First-principles data

Mo2Nb4W3 (10-10) in P-3m1, no. 164, 3.9-Å-thick slab by DFT-HSE06 → electronic DOS in a window of about ±0.2 eV centered on the Fermi energy 0.714 states/eV per atom